DFT results

1. InO3Sc in R3m, (11-20) surface, 3.4 Å thick layer: r²SCAN surface energy 1.15 J/m^2
2. P2Se in P21/m, Sb_Se defect, 1 in every 8 substituted: LDA (remark: doubtful: it includes the strain energy of another functional's geometry) energy of substitution 0.65 eV
3. MoSi4Ti in C2/m, (110) surface, 10.1 Å thick layer: r²SCAN surface energy 1.49 J/m^2
4. BaSn2O3 in Cmcm: AM05 (remark: doubtful: it includes the strain energy of another functional's geometry) formation energy -1.80 eV per atom